DFT results

We ran DFT (LDA) on the (110) surface of Y2Sc2InN5 in I4/mmm (7.1 Å film) and found that its CBM depth below vacuum is 3.08 eV.
When the (001) AuIn$_2$Sb$_2$ surface in No. 13 (5.7-Å-thick slab) is calculated with DFT-PBEsol, the N(E) within ~0.2 eV of E$_F$ is 0.455 states/eV per atom.
When Sc$_8$AlInN$_{10}$ in No. 10 is calculated with LAK (remark: doubtful: it includes the strain energy of another functional's geometry), the formation energy from the elements is -1.73 eV per atom.
We ran DFT-PBEsol on an atomically thin sheet of WMo$_2$S$_3$Se$_3$ and found that its unit cell dimension a is 3.203 Å, its unit-cell edge length b is 16.64 Å, its average distance from each atom to its closest neighbor is 2.433 Å, its thickness excluding van der Waals radii is 3.406 Å and its average nearest-neighbor distance around Mo (CN = 6) is 2.463 Å.
When Ga$_4$BiSb$_3$ in No. 107 is calculated with DFT (LDA), the V/N is 24.6 Å³/atom.
When the (100) D022 VNi$_3$ surface in No. 139 (3.5-Å-thick slab) is calculated with DFT-PBEsol, the N(E) within ~0.2 eV of E$_F$ is 1.546 states/eV per atom.
We ran DFT-PBEsol on the (11-20) CdHgSeTe surface in No. 160 (8.9-Å-thick slab) and found that its surface formation energy is 0.22 J m⁻².
When Pt3Rh5 in I4/mmm is calculated with DFT-r2SCAN (remark: doubtful), the mixing energy relative to Rh and Pt in the Fm-3m structure is -20.27 meV atom⁻¹.
We ran DFT-PBE on ZrWN$_2$ in No. 174 and found that its unit cell dimension a is 5.290 Å and its c-axis length is 5.879 Å.
When InTaO$_4$ in No. 63 is calculated with DFT-PBEsol, the formation energy from the elements is -2.25 eV per atom.
When the point defect $\mathrm{S_{O}}$ (site 4 of 4) in MgZn$_2$O$_3$ in No. 25 (1 of 24 replaced) is calculated with MACE-MPA-0+D3(BJ) (machine-learned potential), the energy of substitution is 2.70 eV.
We ran PET-MAD-S 1.6 (machine-learned potential) on a neutral Rh-on-P antisite in Rh2P in Fm-3m (24-atom cell, Rh-rich) and found that its defect formation energy is 2.57 eV.
We ran TPSS on a (010) film of ZrO2 (about 8 Å thick, with Hf for the outermost Zr) and found that its calculated E$_{gap}$ is 2.16 eV.
We ran DFT-PBE on a (11-20) film of CdZnO2 (about 8 Å thick (on the ordered crystal's own axes)) and found that its ionization potential is 5.73 eV.
We ran DFT-PBE on a neutral N vacancy in NiN2O6 in Pa-3 (36-atom cell) and found that its average displacement of first-nearest-neighbor atoms away from the defect site is -0.362 Å and its maximum displacement of a host atom from its unrelaxed position is 1.217 Å.
When the point defect $\mathrm{Pd_{Pt}}$ in NaPt$_3$B in No. 191 (1 of 18 replaced) is calculated with PET-OMat-S (machine-learned potential), the energy of substitution is 0.17 eV.